Calculated properties

ordered Zn0.25Hg0.75S in I-42m / WC / calculated bandgap energy 0.00 eV
Cs2SeI4 in I4/mmm / HSE / calculated bandgap energy 2.34 eV
CaMgGe in F-43m / HLE17 / calculated bandgap energy 1.21 eV
ordered Ga0.4Al0.6As in R3m, on the lattice of Ga2Al3P5 / r2SCAN0 / calculated bandgap energy 2.67 eV
AlBSb2 in P-4m2 / HSE / calculated bandgap energy 0.72 eV
LaH2I in P-3m1, +5.4% shear strain between [11-20] and [0001] / r2SCAN+rVV10+SOC / calculated bandgap energy 2.46 eV
Zn3SSe2 in P3m1 / HSE / calculated bandgap energy 2.48 eV
Ga2GeSe in I-42d / HSEsol+SOC / calculated bandgap energy 1.13 eV
LiAgNaSb in P6_3mc, +1% biaxial strain in the (0001) plane, other dimensions held / HSE / calculated bandgap energy 0.37 eV
Al3NAs2 in I-4m2, -0.75% uniaxial strain along [110] / HSE / calculated bandgap energy 0.93 eV
AlAgSr2 in Fm-3m / HSEsol / calculated bandgap energy 0.00 eV
ordered AlAs0.4P0.6 in R3m / r²SCAN / calculated bandgap energy 1.64 eV
InSc7O12 in Pm / DSH+SOC / calculated bandgap energy 5.33 eV
Au2TaScCa in I-4m2, on the lattice of CaScTaIr2 / optB88-vdW / calculated bandgap energy 0.00 eV
cadmium hafnate in Cmcm / LDA / calculated bandgap energy 2.49 eV
ordered Si0.5Ge0.5Cl2 in Pmn2_1, +3% biaxial strain in the (100) plane, other dimensions held / HISS / calculated bandgap energy 3.24 eV
elemental fluorine in Cmce, at 1 GPa / HSE06+D3 / calculated bandgap energy 6.42 eV
Pt2PbSrBa2O6 in Cm, +0.8% biaxial strain in the (010) plane / HSE / calculated bandgap energy 1.92 eV
Ir4Ru2CrTi in P4/mmm / LDA / calculated bandgap energy 0.00 eV
Lu2In in P63/mmc / r²SCAN / calculated bandgap energy 0.00 eV
GaIn2AsPSb in Cm, +2.25% shear strain between [100] and [010] / r²SCAN (remark: doubtful: the gap is so narrow that the bands may be crossed or inverted) / calculated bandgap energy 0.14 eV
ordered NaIn0.5Ga0.5H2 in Amm2 / DSH / calculated bandgap energy 1.92 eV
Mg4PtPdGe2 in P-6m2 / optB86b-vdW / calculated bandgap energy 0.00 eV
Ga4Al2As5Sb in P3m1 / HSE / calculated bandgap energy 0.72 eV
CdB2GeO6 in R-3 / revPBE0 / calculated bandgap energy 6.08 eV
Ta3Co4Rh in Cmmm / HSE / calculated bandgap energy 0.00 eV
PbSnS2 in R-3m / HISS / calculated bandgap energy 0.39 eV [lab value: PbSnS2 (Pnma): optical gap 1.05 eV]
InPd2Y in P6_3/mmc, at 9 GPa / LDA+SOC / calculated bandgap energy 0.00 eV
TlAsF4 in C2 / HSE / calculated bandgap energy 5.69 eV
ordered Mg0.8Cd0.2S0.2Se0.8 in Imm2 / GGA-PBEsol / calculated bandgap energy 2.15 eV
Ir6CoFe2 in P-31m, +4.5% biaxial strain in the (0001) plane / GGA-PBEsol / calculated bandgap energy 0.00 eV
B5N3PAs in Imm2, +0.75% shear strain between [001] and [100] / HSE / calculated bandgap energy 1.20 eV